Calculated properties

Calculations on Hf4AlC2As [P-6m2] with GGA-PBEsol yield a bulk modulus of 155 GPa.

Calculations on Cs2CoCl4F2 [I4/mmm] with r²SCAN (remark: doubtful: two programs disagree under PBEsol) yield a lattice constant a of 6.810 Å.